Computed values

Calculations on inverse Heusler Mn2CoGe with LDA yield a N(E) within ~0.2 eV of E_F of 0.849 states/eV per atom, a mean Fermi speed of 1.275 10⁵ m/s, a near-E_F spin polarization of 92.27 %, a maximum spin magnetic moment on a single atom of 2.469 μ_B, a MAE per atom (> 0 for easy axis) of 0.000 meV atom⁻¹ and a K_u of 0.000 MJ/m³.